Computed values

Calculations on a Mo substitutional on Sn in rutile SnO2 (defects of charge +2 at 1×10²⁰ cm⁻³, no scattering by free electrons or holes, mean over crystal directions) with PBEsol (partly with r2SCAN force constants) + T-matrix and Boltzmann transport (remark: the same calculation in r2SCAN missed its lab check on dopants that give free carriers; the defect's scattering is probably a little low; the change in the bonds probably reaches beyond the atoms calculated) yield a lattice thermal conductivity at 300 K (free paths limited by boundaries to 20 nm) of 8.85 W/(m K), a lattice thermal conductivity at 300 K (free paths limited by boundaries to 100 nm) of 14.9 W/(m K) and a lattice thermal conductivity at 300 K (free paths limited by boundaries to 1000 nm) of 21.9 W/(m K).
With scalar-relativistic LDA, we obtain for the helium–silicon neutral-atom pair in isolation (lowest-energy state found, zero impact parameter, as a function of c.m. collision energy) (remark: not checked against measurements) a distance of closest approach (at 1 eV) of 1.444 Å, a distance of closest approach (at 3 eV) of 1.209 Å, a distance of closest approach (at 10 eV) of 0.963 Å, a distance of closest approach (at 30 eV) of 0.749 Å, a distance of closest approach (at 100 eV) of 0.520 Å and a distance of closest approach (at 300 eV) of 0.3153 Å.
Calculations on the reaction MoO2Br2 → MoO2Br* + Br* at a full inhibitor layer of bis(dimethylamino)dimethylsilane (bound by SiMe2(NMe2)2 → SiC4H12N* + C2H6N*; 1.1 per nm²) on clean (100) surface of TiN (surface cell area 1.78 nm²) with rev-vdW-DF2//r2SCAN+rVV10 (remark: not checked against measurements) yield a reaction energy (from the separated reactants to the adsorbed products) of -3.58 eV.
With LAK ΔSCF on r2SCAN geometries, we obtain for an O atom (neighbours Ga at 1.93 Å (which has 5 O), Zn at 1.98 Å (4 O), In at 2.25 Å (5 O), In at 2.37 Å (5 O); 2.55 Å from the defect) at an O vacancy (charge 0; the missing O was bonded to 1 In, 1 Ga and 1 Zn; nearest metals Ga at 1.4 Å, In at 1.8 Å, Zn at 2.0 Å, In at 3.6 Å and In at 3.8 Å) in amorphous multicomponent oxide with In, Ga and Zn cations in a mole ratio of 2:1:1 (remark: not checked against measurements; a learned potential made the glass) a core-level O 1s binding-energy shift (relative to its element's mean in the defect-free film) of -0.40 eV.
With rev-vdW-DF2, we obtain for an ordered monolayer of the carboxylic acid C19H38O2 (R-COOH → RCOO* + ½ H2, R = octadecyl) on adsorbate-free Au(111) surface (4.58 × 10¹⁴ molecules/cm², 1 per cell) (remark: this kind of calculation missed its lab check; such changes were mostly too negative; without the herringbone reconstruction) a change in work function on coating of -0.88 eV.
Calculations on tetrakis(dimethylamido)hafnium adsorbed on a full inhibitor layer of hexamethyldisilazane (bound by SiMe3(NHSiMe3) → Si2C6H18N* + ½ H2; 2.0 per nm²) on W(110) (clean surface) (1.48 nm² slab cell, gas phase at 10 Pa) with transition-state theory on r2SCAN+rVV10 (remark: not checked against measurements; with estimated vibrations) yield a log10 of the equilibrium fractional coverage by the intact molecule, ignoring reactions (250 °C) of -9.7.
With r2SCAN+rVV10//rev-vdW-DF2, we obtain for the reaction Al(acac)(CH3)* → Al(acac)* + CH3* on Al-terminated RuAl(100) (acac: acetylacetonate) (remark: the same calculation in rev-vdW-DF2 missed its lab check) an activation barrier from the adsorbed reactant of 1.81 eV.
With r2SCAN+rVV10, we obtain for the band of the O-C stretch of CH3 bonded to O (mixed with the skeletal bend at Hf bonded to five O; the 3rd highest in wavenumber of 3 such; one mode per cell) at the reacting site after the step O-H* + Hf(OMe)4 → O-Hf(OMe)3* + MeOH on OH-terminated α-cristobalite SiO2(101) with 4.9 single Si-OH groups per nm² (1.6 nm² surface cell) (remark: not checked against measurements; the product may have lower forms) an infrared intensity (per cell, field normal to the surface) of 9.5 km/mol.
Calculations on the gas-phase dissociative ionization e⁻ + InMe(OH2) → In(OH2) + CH3⁺ + 2 e⁻ with ωB97M-V//ωB97X-D3(BJ) (remark: not checked against measurements) yield a thermochemical threshold energy at 0 K of 12.07 eV.
Calculations on the reaction MoO2Cl2 → MoO2Cl* + Cl* on hydroxylated wurtzite ZnO(0001), with 5.6 bridging OH per nm² (1.08 nm² cell) with ωB97M-V//r2SCAN+rVV10 (remark: not checked against measurements; other bonds change too; the polar slab has an unscreened field) yield a reaction energy (from the separated reactants to the adsorbed products) of -3.52 eV.
With ωB97M(2)//PBE0-D3(BJ), we obtain for the gas-phase reaction TiCp2Cl2 + HF → TiCp2FCl + HCl (remark: not checked against measurements) a reaction enthalpy at 298 K of -2.8 kJ/mol.
With transition-state theory on optB88-vdW//r2SCAN+rVV10, we obtain for the reaction MoCl5 → MoCl5* (between the inhibitors) at a full inhibitor layer of trimethoxy(propyl)silane (bound by Si(nPr)(OMe)3 → SiC6H15O3* + ½ H2; 1.8 per nm²) on Pt(111) (clean surface) (1.67 nm² slab cell, gas phase at 10 Pa) (remark: not checked against measurements; from a constrained structure, not a true saddle; the adsorbed precursor is ionized, so this holds only at about one per cell; the inhibitors move aside, over an unknown barrier; the top may be a constrained point on the way into the layer; with estimated vibrations) a log10 of the rate constant of the reaction from the adsorbed state in s⁻¹ (400 °C) of 8.4.